compound; space group; system; functional; remark; result
sandwich of non-crystalline HfO2 between TaN(001) slabs (oxygen content raised by 4.8 atoms per nm²); -; "O atom (bonded to 2 Hf at 2.01 to 2.10 Å and 1 Ta at 2.38 Å; 1.8 Å from the defect's centre; 2.2 Å into the amorphous HfO2 from the electrode's outer plane) at an O vacancy (3.8 Å into the amorphous HfO2 from the electrode's outer plane) in a stack"; LAK ΔSCF on r²SCAN geometries; "atoms' shifts narrowly missed their lab check; one small model of the interface; the stack has a lower, rebuilt form; the shift's zero is unsure by a few tenths of an eV"; O 1s XPS peak shift toward higher binding energy relative to the mean line of defect-free a-HfO2 at 3–5.5 Å from the metal 0.04 eV
TiSi2 (titanium disilicide); Fddd, No. 70; migration of the S interstitial, at rest S takes a site of Si and pushes that atom out, with a the shortest axis and c the longest, in the fastest direction, along [001]; r²SCAN+rVV10 + harmonic transition-state theory on rescaled r²SCAN geometries and vibrations; "not checked against measurements; most of the impurity would be trapped at vacancies, so a measured diffusivity would be lower"; "log10 diffusivity (m²/s, T = 100 °C) -23.4; log10 diffusivity (m²/s, T = 400 °C) -15.8; log10 diffusivity (m²/s, T = 800 °C) -12.3; Arrhenius activation energy Ea of diffusion at 400 °C 1.26 eV; log₁₀[D₀/(m² s⁻¹)] at 400 °C -6.3"
Mo_S substitution with a neighbouring V_S on the far side of free-standing 1L 2H-MoS2; -; -; rev-vdW-DF2; not checked against measurements; "ΔEf(D⁰) with bcc Mo and α-S reservoirs 7.99 eV; formation energy of the neutral defect under Mo-rich conditions 5.32 eV; formation energy of the neutral defect under S-rich conditions 10.67 eV"
an O vacancy near the interface of orthorhombic Hf0.5Zr0.5O2(100) on amorphous SiO2; -; 3.0 Å into the orthorhombic Hf0.5Zr0.5O2 from interface 1, total charge +1, reaction: H in the O vacancy → the vacancy + H on a nearby anion; DFT-r2SCAN; "one path at one site in one model; only H's modes are counted; not checked against measurements"; "ΔZPE of the forward barrier for H 0.072 eV; zero-point correction to the forward migration or reaction barrier for ²H 0.051 eV; ΔE_ZPE,rev (H) -0.044 eV; ZPE correction to the reverse activation energy (D) -0.031 eV; ZPE(final state) − ZPE(initial state), H isotope 0.117 eV; zero-point energy correction to the reaction energy, with deuterium 0.083 eV"
PO/NbSi2(10-12) (Si-terminated); -; -; optB88-vdW//rev-vdW-DF2; "the same calculation in rev-vdW-DF2 missed its lab check; some starts fell apart, so it may be short-lived"; formation energy referenced to gas-phase H2O, PH3 and H2 -1.38 eV
gas-phase protolysis Ru(dmpd)2 + HCOOH → Ru(HCOO)(dmpd) + Hdmpd; -; Hdmpd: 2,4-dimethyl-1,3-pentadiene, dmpd: 2,4-dimethylpentadienyl; transition-state theory with Eckart tunneling on ωB97M-V//ωB97X-D3(BJ); "this method missed its lab check on rates; part of the path wasn't followed, so the barrier may be higher"; "log10 of the bimolecular rate constant in cm³/(molecule·s) at 100 °C (high-pressure limit) -20.6; log10 of the bimolecular rate constant in cm³/(molecule·s) at 200 °C (high-pressure limit) -19.4; log10 of the bimolecular rate constant in cm³/(molecule·s) at 300 °C (high-pressure limit) -18.6; log10 of the bimolecular rate constant in cm³/(molecule·s) at 400 °C (high-pressure limit) -18.0"
Ru (ruthenium); P63/mmc, No. 194; Mg substituting for Ru at an ⟨a⟩-type edge dislocation on the prismatic plane, Burgers vector 1/3⟨11-20⟩, line along [0001], glide plane (1-100), one defect per 8.5 Å of line; DFT-PBEsol; -; "nearest-neighbor distance of Mg in the bulk 2.67 angstrom; Löwdin charge of Mg in the bulk 1.16 e"
NiAl (CsCl structure) Σ3 (112)[1-10] STGB containing Mn substituted for Al; -; 4.98 solute atoms per nm²; PBEsol + Landauer transport; "the same calculation in r2SCAN missed its lab check on pure metals' clean boundaries; what a magnetic solute adds depends strongly on the functional; may not be converged"; "solute-induced increase in specific grain boundary resistance 0.25 fΩ m²; AR 0.531 fΩ m²; ⟨R⟩, average electron reflection probability 35.8 %; area-normalized Landauer conductance 0.6743 ×10¹⁵ S/m²"
a free-standing (-101) film of 8 cation layers cut from monoclinic (P21/c) HfO2; -; with 3 HCl taken up on each face per 35 Å² cell; r²SCAN+rVV10; not checked against measurements; "avg. bond length of surface Cl (bound to 1 cation) 2.46 angstrom; average Bader charge of surface Cl bonded to 1 cation -0.68 e; mean cation–Cl bond length for 2-coordinate Cl at the surface 2.61 angstrom; average q_Bader of surface Cl bound to 2 cations -0.69 e; average net Bader charge of surface ClH not coordinated to any cation -0.02 e; mean cation–O bond length for 3-coordinate O at the surface 2.08 angstrom"
zinc blende SiGe; -; H interstitial paired with P incorporated on the Si sublattice (H_{i}–P_{Si}), an ordered alloy, charge 0, atom: Ge with 1 P at 2.38 Å and 3 Si at 2.40 Å, 2.4 Å from the defect; PBEsol ΔSCF on r²SCAN geometries; "such values missed their lab check; one k-point can split like atoms by about 0.3 eV"; Ge 2p core-level shift (CLS) referenced to the ideal bulk crystal 0.20 eV
C40 molybdenum disilicide; -; Ti interstitial (Ti_{i}); DD-RSH-CAM; "an unsure finite-size correction; a lower state may be missing; less sure for a partly filled d or f shell; a charge may not be stable; this method missed its lab check"; "ε(2+/0) − Ev 0.02 eV; Ec − ε(2+/0) 0.34 eV"
Os2SrP2; I4/mmm, No. 139; r2SCAN structure; LAK; -; "ρλ along the a axis at constant λ 17.4 ×10⁻¹⁶ Ω m²; c-axis ρ₀λ figure of merit in the constant-mean-free-path approximation 28.9 ×10⁻¹⁶ Ω m²; ratio λ/⟨σ⟩ of mean free path to direction-averaged conductivity (constant λ) 20.1 ×10⁻¹⁶ Ω m²"
gas-phase abstraction pathway from SiBr4 + SiH3 to SiBr3 + SiH3Br; -; -; transition-state theory with Eckart tunneling on r²SCAN-D4//ωB97X-D3(BJ); -; "log10 of the bimolecular rate constant in cm³/(molecule·s) at 100 °C (high-pressure limit) -15.1; log10 of the bimolecular rate constant in cm³/(molecule·s) at 200 °C (high-pressure limit) -14.7; log10 of the bimolecular rate constant in cm³/(molecule·s) at 300 °C (high-pressure limit) -14.4; log10 of the bimolecular rate constant in cm³/(molecule·s) at 400 °C (high-pressure limit) -14.1"
W (tungsten); Im-3m, No. 229; suspended (110)-oriented film, 1.35 nm in thickness,, 6 atomic layers, 300 K, current along [001]; RPBE on rescaled r²SCAN geometries; not checked against measurements; "ballistic conductance divided by width (Gb/W) 19.7 G₀/nm; ballistic conductance per unit area 1.12 ×10¹⁵ S/m²; conductance per unit cross section relative to bulk in the ballistic limit 1.25; σ/σ_bulk (same constant τ) 1.09"
gas-phase reaction FeF3 → FeF2 + F; -; -; a collision-limit estimate on CCSD(T)//PBE0-D3(BJ); not checked against measurements; "log10 of an upper bound on the high-pressure rate constant in s⁻¹ at 200 °C -23.3; log10 of an upper bound on the high-pressure rate constant in s⁻¹ at 300 °C -16.4; log10 of an upper bound on the high-pressure rate constant in s⁻¹ at 400 °C -11.6"
amorphous phase of In-Ga-Zn-O with 1:3:2 cation stoichiometry; -; "O atom (neighbours Ga at 1.87 Å (which has 5 O), Ga at 1.90 Å (4 O), Zn at 1.98 Å (4 O); 3.96 Å from the defect) at an O vacancy (charge +2; the missing O was bonded to 1 In, 1 Ga and 1 Zn; nearest metals In at 2.2 Å, Ga at 2.5 Å, Zn at 2.7 Å, Zn at 3.0 Å and Ga at 3.8 Å)"; LAK ΔSCF on r²SCAN geometries; "not checked against measurements; a learned potential made the glass; includes a lasting rearrangement of the glass; without the cell's charged background, about 0.2 eV higher per unit of positive charge"; ΔBE(O 1s) relative to the O mean in the defect-free film 0.26 eV
second intermediate in the aqueous cleavage of the Si-N bond of SiF3-NHSiH3 (a cluster model of silicon nitride) by OH⁻ with N(CH3)4⁺; -; "3 further explicit waters, etchant at 1 mol/L, its parts already together, associative path; at this point: adduct"; ωB97M-V/SMD//B3LYP-D4; -; "Si-N Wiberg bond order (bond to the leaving group) 0.43; net atomic charge of the silicon centre from intrinsic atomic orbitals 1.98 e; intrinsic atomic orbital (IAO) charge of the departing nitrogen -0.95 e; Wiberg bond index of the newly formed Si–O bond 0.83"
an O vacancy in amorphous In-Zn oxide (In:Zn = 1:1); -; mean over 3 sites with 2 In + 1 Zn around the O site, Fermi level at the conduction band minimum, against ½O2; DFT-HSE06; "a learned potential made the glass; not checked against measurements; some of its traps are shallow in r2SCAN, and may ionise in a larger cell"; E_form, charge state 0 2.94 eV
β-Si3N4(0001) with 6.0 NH2 and 6.0 NH per nm²; -; "Cl atom (no bond to the surface; accepting 5 H bonds from N) of reacted HCl (split into Cl (with no bond to the surface) and H (on N)), coverage 0.67 per nm²"; PBEsol ΔSCF on r²SCAN+rVV10 geometries; "its lab check passed, but had no case like this; other products may be lower"; EB(Cl 2p3/2) (adsorbate-free surface E_vac = 0, calibrated to one experimental line) 201.48 eV
the reaction RuCl4* + AlH3* → AlH3Cl* + RuCl3* on Al-terminated RuAl(100); -; -; harmonic transition-state theory on optB88-vdW//rev-vdW-DF2; "the same calculation in rev-vdW-DF2 missed its lab check on barriers; a bond is so stretched that an adsorbate may be little more than its pieces"; log10 of the reverse rate coefficient in s⁻¹ per surface site at 300 °C, for unit coverages of the reacting species 1.7
OsLaSi3; I4mm, No. 107; r2SCAN structure; PBEsol + Boltzmann transport with a constant mean free path; the same calculation in r2SCAN missed its lab check; "apparent charge-carrier density from the modulus of the mean Hall constant at 295 K 4.87 ×10²² cm⁻³; Hall mobility per nm of mean free path at 295 K 0.728 cm² V⁻¹ s⁻¹"
a single Cu adatom on Mo(110) with In in a quarter of its top layer; -; -; DFT-PBEsol; "the same calculation in r2SCAN+rVV10 missed its lab check on metal adatoms; the added element's arrangement is assumed"; adsorption energy relative to the free atom (negative = bound) -3.718 eV
surface step N(CH3)2* + O* → CH3NCH2* + OH* on the (111) face of copper; -; -; r²SCAN+rVV10//rev-vdW-DF2; not checked against measurements; reaction energy E_rxn, non-interacting separate adsorbates -0.31 eV
Q³ α-cristobalite SiO2(101) surface (4.9 SiOH nm⁻²); -; band of the N-H stretch of NH bonded to Hf and N (one mode per cell) at the reacting site after the step O-HfCl3* + N2H4 → O-HfCl2(NHNH2)* + HCl (earlier: HfCl4 binds at O-H and loses Cl as HCl), 1.6 nm² cell; DFT-PBEsol; "not checked against measurements; the product may have lower forms; rough, from few k-points"; IR intensity per cell summed over both in-plane directions 41 km/mol
pristine GaAs(110) after adsorption of 4.4 HF/nm²; -; removal of one surface atom as AsF3(g), 1.35 nm² cell; rev-vdW-DF2//r²SCAN+rVV10; "not checked against measurements; an upper bound"; removal energy at the easiest site found, with any ligands taken from the surface 3.83 eV
GaN(0001), with three Cl for every four top Ga atoms; -; etch step *GaCl2 + HF(g) → *GaCl2-F + H (on 1 N) (HF splitting its H-F bond), 1.05 nm² cell; ωB97M-V//r²SCAN+rVV10; "not checked against measurements; a barrierless path may exist; a higher saddle may lie on the way; other bonds change too; the polar slab has an unscreened field; the product isn't quite the equation's; the saddle covers only a later part of the step; the saddle covers only part of the step"; Eb,rev 0.66 eV
bilayer heterojunction with a BN top layer and a polar CuBiP2Se6 bottom layer; -; √7×√7 on 1×1 cells, rotated by 19°, the polar layer strained to fit, the polar layer's dipole away from BN, which lies on its side without the Cu; rev-vdW-DF2; not checked against measurements; "binding energy between the layers 15.40 meV Å⁻²; vdW gap d_vdW (atomic plane to atomic plane) 3.450 angstrom; electrostatic potential difference (top vacuum minus bottom vacuum) -0.126 V"
gaseous V(CF3)Cl3; -; name: trichloro(trifluoromethyl)vanadium; binary-encounter-Bethe (BEB) theory on Hartree-Fock orbitals with an ωB97M-V threshold; "not checked against measurements; Hartree-Fock's electronic state may differ from DFT's"; "total electron-impact ionization cross section at 10 eV 0.00832 Å²; total electron-impact ionization cross section at 12 eV 0.145 Å²; total electron-impact ionization cross section at 15 eV 0.893 Å²; total electron-impact ionization cross section at 20 eV 3.79 Å²; total electron-impact ionization cross section at 30 eV 8.53 Å²; total electron-impact ionization cross section at 50 eV 13.2 Å²"
coincidence interface of B20 CoSi(001) with TiN(001); -; matched at 4:9 surface cells, rotated by 0°, TiN strained by -2.4% and -2.4%; DFT-PBEsol; "not checked against measurements; an idealized interface; the interface was relaxed in a higher electronic state; its electronic or magnetic state is unsure"; W_sep for cleavage within the CoSi, interfacial CoSi layer left on the interface 3.21 J/m^2
organosilicate glass (SiCOH) with one methyl group to each Si (modelled as Si22C22O33H66); -; reaction Si-CH3 + H2 → Si-H + CH4 of one molecule with one Si-CH3 bond, at one 1.86 Å bond picked for a low transition state, with the attacked Si bonded to 2 O and 2 C, and the leaving C to 3 H and 1 Si at angles of 110°, 111° and 112° to the bond; PBE0-D3(BJ) on r²SCAN+rVV10 geometries; "the same calculation in r2SCAN+rVV10 missed its lab check on reaction energies; the glass is a bond-switching model"; E_products − E_reactants (free molecule and empty glass as reactants, byproduct removed to the gas phase) -0.07 eV
NiSi; Pnma; free-standing 1.17 nm thick (010) film, 7 atomic layers, with 3.5 O atoms/nm² adsorbed in an ordered layer on the top face; RPBE on rescaled r²SCAN geometries; not checked against measurements; surface binding energy per adsorbed O atom with respect to ½ O2 (negative if favourable, not ZPE-corrected) -3.24 eV
reaction of HCl with Ga(OH)2(H2O)–NH2 (model compound for GaN) that cleaves the Ga–N linkage in aqueous solution; -; 3 further explicit waters, etchant at 1 mol/L, its parts already together, a path on which the metal first binds the new group; ωB97M-V/SMD//B3LYP-D4; "this method missed its lab check; the metal has fewer neighbors than in many solids, so may react far more easily than its film; the metal may hold too few waters; ωB97M-V's barriers on metals are below measured ones"; "electronic part (gas phase) of the Gibbs activation barrier at 25 °C 24.5 kJ/mol; solvation part of ΔG_act (continuum model, T = 25 °C) 24.1 kJ/mol; zero-point correction to the Gibbs free energy barrier at 25 °C -8.2 kJ/mol; thermal enthalpy term ΔH‡_therm of the Gibbs energy of activation at 25 °C 0.0 kJ/mol; ΔG‡ − ΔH‡ at 25 °C (entropic term, −TΔS‡) -0.9 kJ/mol"